DFT results

crystal & case & theory & remark & result \\
\hline
bare β-Si3N4(0001) & surface Si atom (bonded to 3 N, and to N of the adsorbate; 0.2 Å below the adsorbate-free surface's top heavy atom; Si-N 1.72 to 1.77 Å, Si-adsorbate N 1.84 Å) beside intact adsorbed Sn(NMe2)4, coverage 0.67 per nm² & r²SCAN on r²SCAN+rVV10 geometries & the surface is metastable, as it has a lower form & ground-state q$_{Bader}$(Si) 3.05 e; Bader charge on Si in the core-hole state, including the charge of the hole 2.91 e \\
monoclinic HfO$_{2}$ & substitutional In impurity at the Hf site neighboring a substitutional Si impurity at the Hf site (In$_{\mathrm{Hf}}$–Si$_{\mathrm{Hf}}$), charge -1, atom: Si with 4 O at 1.63 to 1.71 Å, part of the defect & r²SCAN & - & Si Bader charge q (ground state) 3.16 e \\
diamond-cubic Ge & substitutional N atom neighboring a substitutional Si atom (N$_{\mathrm{Ge}}$–Si$_{\mathrm{Ge}}$), at the measured lattice, charge +1, atom: Si with 1 N at 1.91 Å and 3 Ge at 2.47 Å, part of the defect & r²SCAN & - & Si Bader charge q (ground state) 0.87 e \\